Compound; Space group; Case; Method; Remark; Result
CoCu4S7Sn2; C2; -; HSE06; not the ground state; "hole mass (harmonic mean over directions) 0.378 m_e; largest spin moment on one atom 2.555 μB"
C3H3IN2O3; P21/m; at 3 gigapascals; r2SCAN+D3(BJ); without LO-TO splitting; highest zone-center phonon 3228 cm⁻¹
CS2; P42/mnm; -; TM; doubtful; hole mass (harmonic mean over directions) 1.227 m_e
MnS6F2; C2/m; -3.6% biaxial strain in the (010) plane, other dimensions held; M11; -; largest spin moment on one atom 4.775 μB